Calculated properties

r²SCAN, of the electrons alone, at long wavelengths predicts that LuYCu₂S₄ (space group P3m1) has a n of 2.771 and a n_max − n_min of 0.020.
r²SCAN, of the electrons alone, at long wavelengths predicts that Na₃Sb(AsF₆)₂F₆ (space group P312) has a n of 1.369 and a n_max − n_min of 0.002.
r²SCAN, of the electrons alone, at long wavelengths gives Ca₂ScSbO₆ (space group P2₁/c) a n of 1.972 and a n_max − n_min of 0.014.
r²SCAN, of the electrons alone, at long wavelengths predicts that Sc₃IF₈ (space group I4mm) has a n of 1.646 and a n_max − n_min of 0.003.